DFT results

Nb2O5 (C2/m, monoclinic), under uniaxial strain of +3% in the [001] direction, other dimensions fixed by GGA-PBEsol -> ε(0) 29 [lab value: unstrained Nb2O5 (amorphous): static permittivity = 41.4 (ac value)]
rutile O2Ti (P4_2/mnm, tetragonal) by GGA-PBEsol (remark: doubtful: two programs disagree under PBEsol) -> ε(0) 641 [lab value: static permittivity = 114 (rutile, powder state)]
ordered K0.5Na0.5ZrO3 (Cm, monoclinic) by GGA-PBEsol -> ε(0) 14
CsScBiH (P3m1) by GGA-PBEsol -> ε(0) 10
F6GaY (Fm-3m, cubic), +2% biaxial strain parallel to (001), zero out-of-plane strain by r²SCAN -> ε(0) 6
ordered Cd0.25Zn0.75S0.75Se0.25 (R3m, rhombohedral) by GGA-PBEsol (remark: doubtful) -> ε(0) 10
F2HK (R-3m, rhombohedral) by r²SCAN+D3(BJ) -> ε(0) 5
tetragonal S2Si (I-42d, tetragonal), sheared by +2.25% between the [110] and [001] axes by GGA-PBEsol -> ε(0) 8
Ba3Zr2PbO9 (P-3m1), -2.25% biaxial strain in the (0001) plane by GGA-PBEsol -> ε(0) 50
CsMgNaSe2 (I-4m2, tetragonal) by GGA-PBEsol -> ε(0) 11
InLuO8Sb2 (Cm, monoclinic) by GGA-PBEsol -> ε(0) 12
BeSe2Te3Zn4 (Cm, monoclinic), at a pressure of 1 GPa by GGA-PBEsol (remark: doubtful) -> ε(0) 11
LaPSrTe (R3m, rhombohedral) by r²SCAN -> ε(0) 17
IrKS2 (P-3m1, trigonal) by GGA-PBEsol -> ε(0) 11
BeTe2Zn (P-4m2, tetragonal) by r²SCAN -> ε(0) 9
Ca2SSe2Sr (Immm, orthorhombic), (001) biaxial strain, ε = -1.2% by GGA-PBEsol -> ε(0) 12